La2GdO3 in P-3m1, No. 164
functional: DFT (r2SCAN)
bulk modulus K: 135 GPa

Hf2ZrN4 in Cmcm, No. 63
functional: r2SCAN+rVV10
bulk modulus K: 251 GPa

Ta3VO8 in Cm, No. 8
functional: DFT (r2SCAN)
bulk modulus K: 155 GPa

Ta3O6N in Cm, No. 8
functional: r2SCAN+rVV10
bulk modulus K: 213 GPa

Zr5As2Te4 in R-3m
functional: DFT (r2SCAN)
bulk modulus K: 45 GPa

Li6Si2O7 in P-421m, No. 113
functional: r2SCAN+rVV10
bulk modulus K: 90 GPa

Mg3SiO5 in P63mc, No. 186
functional: DFT (r2SCAN)
bulk modulus K: 132 GPa

Hf2MnIr in Fm-3m, No. 225
functional: DFT (r2SCAN)
bulk modulus K: 203 GPa

BaSr2O3 in P-3m1, No. 164
functional: DFT (r2SCAN)
bulk modulus K: 86 GPa

LaIrGe3 in I4mm, No. 107
functional: DFT (r2SCAN)
bulk modulus K: 112 GPa

ZrTiCo in Imma, No. 74
functional: DFT (PBEsol)
bulk modulus K: 152 GPa

ErFe2B2 in I4/mmm, No. 139
functional: DFT (r2SCAN)
bulk modulus K: 171 GPa